DFT results

Mg3GeZn2O6 (P1) / PBEsol / ρ_calc: 4.343 g cm⁻³ / avg. NN distance rNN: 1.951 Å / lattice constant a: 3.163 Å / cell parameter along the b axis: 5.124 Å / c: 8.862 Å / average distance from the Ge site to its 4 nearest neighbors: 2.196 Å
fcc Ca (Fm-3m) / r²SCAN+D4 / compression modulus: 19 GPa [measured: bulk modulus = 17.16 GPa (298 K)]
Si2COS (Cc), uniaxial strain ∥ [010]: -2.4% / SevenNet-l3i5+D3(BJ) (machine-learned potential) / strain energy: 1.725 meV per atom / uniaxial stress (tension positive): -1.466 GPa
Sr2GaVO6 (Fm-3m) / rSCAN / theoretical direct gap Eg,dir: 1.804 eV
WMoN2 (Pmm2) / r2SCAN / d_max from Mo to its first coordination shell: 2.234 Å
GeSi2N4 (Pm), (001) plane strained biaxially by +3% / MACE-MPA-0 (machine-learned potential) / average volume per atom: 11.7 Å3/atom
Mn6RuPdN2 (P4/mmm), +1.5% biaxial strain in the (001) plane, other dimensions held / PBE (remark: doubtful) / avg. NN distance rNN: 2.110 Å / shortest Mn–X distance (X in the first shell): 1.938 Å / d_max from Mn to its first coordination shell: 1.975 Å
Sr2NBr (R-3m), at the lattice parameters of Ba2NBr / PBE / theoretical band gap: 1.22 eV
LiAlH4 (P-43m), -0.75% biaxial strain in the (110) plane / HSE06@PBE / theoretical band gap: 4.92 eV
PbZnO2 (P4/nmm), (001) plane strained biaxially by +3% / PBE+D3(BJ) / average volume per atom: 18.6 Å3/atom
Ba2CaWO6 (I4/m), (110) plane strained biaxially by -4.5%, remaining dimensions unchanged / PET-OMAD-S (machine-learned potential) / strain energy: 64.18 meV per atom / ⟨σ∥⟩ (tension positive): -17.82 GPa
Ga5AlP6 (Cm), +2.25% shear deformation between [001] and [010] / PBE (remark: doubtful: the result may have an error that comes from the set-up or the analysis) / hole effective mass mh* harmonically averaged over directions: 0.235 mₑ
B20 CoGe (P213) / PBEsol / lowest optical-branch frequency at the BZ center (negative for an imaginary mode): 143.0 1/cm
GeSn3O8 (C2/m) / PBEsol / hole effective mass mh* harmonically averaged over directions: 1.462 mₑ / GH: 96.14 GPa / modulus of elasticity (Hill average): 248.0 GPa / Voigt-Reuss-Hill Poisson ratio ν_VRH: 0.290 / longitudinal sound speed in the polycrystalline material: 6.947 km s⁻¹
LaScAl2O6 (P4/mmm) / MACE-MPA-0+D3(BJ) (machine-learned potential) / ΔHf: -3.34 eV per atom
Hf2W2NbN5 (Cm) / PBEsol / ΔHf: -1.09 eV per atom